Simulation summary

elementary step CH$_3$NHCH* + * → CH$_3$NHC* + H* on Ru(10$\bar{1}$1) by harmonic transition-state theory on RPBE//rev-vdW-DF2 → log10 of the forward rate constant in s⁻¹ (200 °C) 10.8, log10 of the forward rate constant in s⁻¹ (300 °C) 11.3, log10 of the forward rate constant in s⁻¹ (400 °C) 11.7, log10 of the backward rate constant in s⁻¹ (300 °C, per site at unit coverages) 4.6
cyclo[C(CH$_2$CH$_2$)CHCHCHCH]* + O* → cyclo[C(CHCH$_2$)CHCHCHCH]* + OH* on Mo(110) by harmonic transition-state theory on r2SCAN+rVV10//rev-vdW-DF2 (remark: the same calculation in rev-vdW-DF2 missed its lab check on barriers) → log10 of the forward rate constant in s⁻¹ (200 °C, per site at unit coverages) 2.7, log10 of the forward rate constant in s⁻¹ (300 °C, per site at unit coverages) 4.6, log10 of the forward rate constant in s⁻¹ (400 °C, per site at unit coverages) 5.9, log10 of the backward rate constant in s⁻¹ (300 °C, per site at unit coverages) 5.9
elementary step CH$_2$CH(CH$_2$)O* + * → CH$_2$CH(CH)O* + H* on Rh(211) by harmonic transition-state theory on optB88-vdW//rev-vdW-DF2 (remark: the same calculation in rev-vdW-DF2 missed its lab check on barriers) → log10 of the forward rate constant in s⁻¹ (200 °C) 9.8, log10 of the forward rate constant in s⁻¹ (300 °C) 10.3, log10 of the forward rate constant in s⁻¹ (400 °C) 10.7, log10 of the backward rate constant in s⁻¹ (300 °C, per site at unit coverages) 6.8
SiBr$_2$Cl$_2$* → SiBrCl$_2$* + Br* on the Si-terminated tetragonal MoSi$_2$(112) surface by harmonic transition-state theory on r2SCAN+rVV10//rev-vdW-DF2 (remark: the same calculation in rev-vdW-DF2 missed its lab check on barriers) → log10 of the forward rate constant in s⁻¹ (200 °C) 6.8, log10 of the forward rate constant in s⁻¹ (300 °C) 7.8, log10 of the forward rate constant in s⁻¹ (400 °C) 8.5, log10 of the backward rate constant in s⁻¹ (300 °C, per site at unit coverages) -6.9, log10 of the reaction probability per collision from the gas (300 °C) -5.1